First-principles data

PBE predicts that Zn6Cd2S5Se3 (P3m1, no. 156) (+1.5% biaxial strain in the (11-20) plane, other dimensions held) has a calculated E_g of 0.73 eV.